Computed values

Formula  Case  Theory  Remark  Core-level N 1s binding energy (from the vacuum level of the adsorbate-free surface, calibrated to one measured line) [eV]
clean monoclinic HfO2(-111) surface  N atom (bonded to 2 C and Si) of intact adsorbed SiH(NMe2)3, surface coverage 0.76 nm⁻²  HSE06 ΔSCF on r²SCAN+rVV10 geometries  its lab check passed, but had no case like this  403.41